{"compound": "ordered Sc0.5Al0.5N", "space_group": "P-4m2, no. 115", "system": "neutral Sc-site vacancy, 32-atom cell, from the pure elements", "method": "DFT-PBE", "formation enthalpy [eV]": 8.59}
{"compound": "Cu4NH", "space_group": "P-42m, no. 111", "system": "neutral H-site vacancy, under +1.2% of biaxial strain in the (001) plane, 24-atom cell, from the pure elements", "method": "vdW-DF2", "remark": "doubtful: it relaxed to a cell whose proportions differ from the given one's by over 8%", "formation enthalpy [eV]": 0.08}
{"compound": "ordered W0.5Mo0.5N", "space_group": "P3m1, no. 156", "system": "neutral W-site vacancy (site 1 of 2), 32-atom cell, from the pure elements", "method": "PET-OMAD-S (machine-learned potential)", "formation enthalpy [eV]": -0.11}
{"compound": "ordered W0.25Mo0.75N", "space_group": "P-6m2, no. 187", "system": "neutral B at an interstitial site, 32-atom cell, from the pure elements", "method": "vdW-DF", "remark": "doubtful: it includes the strain energy of another functional's geometry", "formation enthalpy [eV]": 5.94}
{"compound": "SnSi5Ge6", "space_group": "Pmm2, no. 25", "system": "neutral Si-site vacancy (site 1 of 3), 24-atom cell, from the pure elements", "method": "DFT-PBEsol", "remark": "doubtful", "formation enthalpy [eV]": 2.08}
{"compound": "CdPbBr4", "space_group": "P2/m, no. 10", "system": "neutral Cd-site vacancy, 24-atom cell, from the pure elements", "method": "MACE-MPA-0 (machine-learned potential)", "remark": "doubtful: it includes the strain energy of another functional's geometry", "formation enthalpy [eV]": 2.94}
{"compound": "rhombohedral chromium(III) chloride", "system": "neutral Cr-site vacancy, 32-atom cell, Cl-rich", "method": "rev-vdW-DF2", "formation enthalpy [eV]": -0.18}
{"compound": "Mo3WS4Se4", "space_group": "Pm, no. 6", "system": "neutral Se-site vacancy (site 4 of 4), 24-atom cell, from the pure elements", "method": "rev-vdW-DF2", "formation enthalpy [eV]": 2.73}
{"compound": "Al2TeSe", "space_group": "R3m", "system": "neutral Al interstitial, 52-atom cell, from the pure elements", "method": "optB88-vdW", "remark": "doubtful: it includes the strain energy of another functional's geometry", "formation enthalpy [eV]": 1.97}
{"compound": "SnPbSTe", "space_group": "R3m, no. 160", "system": "neutral Pb-site vacancy, 28-atom cell, from the pure elements", "method": "DFT-PBE", "remark": "doubtful: it includes the strain energy of another functional's geometry", "formation enthalpy [eV]": 0.72}
{"compound": "AgCaAs", "space_group": "P31m, no. 157", "system": "neutral Ca-site vacancy, 27-atom cell, from the pure elements", "method": "LAK", "remark": "doubtful: it includes the strain energy of another functional's geometry", "formation enthalpy [eV]": 3.38}
{"compound": "Ti3N2O3", "space_group": "Cmcm, no. 63", "system": "neutral O-site vacancy (3-fold site), 48-atom cell, from the pure elements", "method": "DFT-PBE", "remark": "doubtful: it includes the strain energy of another functional's geometry", "formation enthalpy [eV]": 4.81}
{"compound": "In3NPAs", "space_group": "Imm2, no. 44", "system": "neutral O at an interstitial site, 30-atom cell, from the pure elements", "method": "DFT-PBE", "remark": "doubtful: it includes the strain energy of another functional's geometry", "formation enthalpy [eV]": -0.60}
{"compound": "GaAlNAs", "space_group": "P3m1", "system": "neutral N vacancy, 36-atom cell, from the pure elements", "method": "DFT-r2SCAN", "formation enthalpy [eV]": 1.81}
{"compound": "ordered MgTe0.5S0.5", "space_group": "P-4m2, no. 115", "system": "neutral Te-site vacancy, 32-atom cell, from the pure elements", "method": "PET-MAD-S 1.6 (machine-learned potential)", "formation enthalpy [eV]": 3.98}
{"compound": "Ta3NbC4", "space_group": "I4/mmm", "system": "neutral C vacancy (next to 1 Nb and 5 Ta), 32-atom cell, from the pure elements", "method": "PET-MAD-S 1.6 (machine-learned potential)", "formation enthalpy [eV]": 0.60}